Simulation summary

Within DFT-LDA, Ag6PNbS8 (P-4m2, No. 115) (remark: doubtful: it includes the strain energy of another functional's geometry) is found to have a formation energy per atom of -0.25 eV atom⁻¹.

Within r²SCAN, MgCoGaO4 (Imma) is found to have a formation energy per atom of -2.13 eV atom⁻¹.

CoCuO4 (Cmmm, No. 65) was studied in GGA-PBEsol (remark: doubtful), where its formation energy per atom equals -0.59 eV atom⁻¹.

PtNiAl2 (Fm-3m, No. 225) was studied in RPA@r2SCAN, where its formation energy per atom equals -0.81 eV atom⁻¹.

MnWP2 (P63/mmc, No. 194) was studied in WC (remark: doubtful: it includes the strain energy of another functional's geometry), where its formation energy per atom equals -0.55 eV atom⁻¹.

Cr2MoSe4Te2 (P3m1, No. 156) was studied in BEEF-vdW (remark: not the ground state; doubtful), where its formation energy per atom equals -0.30 eV atom⁻¹.

Be4FeGe (F-43m, No. 216) was studied in PET-OMat-S (machine-learned potential), where its formation energy per atom equals -0.10 eV atom⁻¹.

Ta4ReWMnCu (Pmm2, No. 25) was studied in r²SCAN, where its formation energy per atom equals -0.12 eV atom⁻¹.

Within r²SCAN, Ti2FeCo9 (P4/mmm, No. 123) (remark: doubtful) is found to have a formation energy per atom of -0.13 eV atom⁻¹.

Within SG4, Cu2CdHfSe4 (Aem2) (remark: doubtful: it includes the strain energy of another functional's geometry) is found to have a formation energy per atom of -0.45 eV atom⁻¹.

Within SevenNet-0 (machine-learned potential), PbCdTe2 (C2/m) is found to have a formation energy per atom of -0.38 eV atom⁻¹.

Within AM05, ZrTaGeSn (P3m1) (remark: doubtful: it includes the strain energy of another functional's geometry) is found to have a formation energy per atom of -0.24 eV atom⁻¹.

Within GGA-PBEsol, Ge3SeTe2 (Pmmn, No. 59) is found to have a formation energy per atom of -0.13 eV atom⁻¹.

Within r2SCAN+rVV10, SrLuFe2O5 (P4/mmm, No. 123) is found to have a formation energy per atom of -2.54 eV atom⁻¹.

Within GGA-PBEsol, FeCo3Pd4Ni6 (Pm) is found to have a formation energy per atom of 0.08 eV atom⁻¹.

Within HSE, Mg3RuAu2 (P4/mmm, No. 123) (remark: doubtful: it includes the strain energy of another functional's geometry) is found to have a formation energy per atom of -0.37 eV atom⁻¹.

Within GGA-PBEsol, InAl5SbAs5 (P3m1, No. 156) is found to have a formation energy per atom of -0.31 eV atom⁻¹.

Within HSE, Na2SeCl2Br4 (I4/m, No. 87) is found to have a formation energy per atom of -0.86 eV atom⁻¹.

Within r²SCAN, Y12InSn3 (P4/mmm, No. 123) is found to have a formation energy per atom of -0.42 eV atom⁻¹.

Within GGA-PBEsol, CrSn4C5 (P3m1, No. 156) is found to have a formation energy per atom of 0.81 eV atom⁻¹.

Within rMS-RPBEl, Ir4Zn3In3 (P2/m, No. 10) (remark: doubtful: the cell isn't fully relaxed) is found to have a formation energy per atom of -0.01 eV atom⁻¹.

Cd2HgSe2Te (Cm) was studied in optB88-vdW (remark: doubtful: it includes the strain energy of another functional's geometry), where its formation energy per atom equals -0.39 eV atom⁻¹.

Cu3FePdNi3 (P4mm, No. 99) was studied in r²SCAN (remark: doubtful: it includes the strain energy of another functional's geometry), where its formation energy per atom equals 0.02 eV atom⁻¹.

VC (Cmcm) was studied in GGA-PBEsol, where its formation energy per atom equals -0.11 eV atom⁻¹. Experiment gives VC (Fm-3m) a formation enthalpy of -101 kJ/mol, or -0.523 eV/atom (298 K).